DFT results

At the DD-PBE0 on HSE06 geometries level, a vacancy of Si in beta-Si3N4 (P63/m) (charge 0, spin 1, about Cs symmetry, nucleus: N with 2 Si at 1.70 to 1.71 Å, with the most spin, mean of 2 alike) shows an isotropic ¹⁴N hyperfine coupling a of 11.5 MHz, an axial ¹⁴N hyperfine coupling b (A∥ = a + 2b) of 18.6 MHz, a quadrupole coupling eQVzz/h of ¹⁴N of 5.70 MHz and a net spin on the atom (in its Voronoi cell) of 0.820 electrons.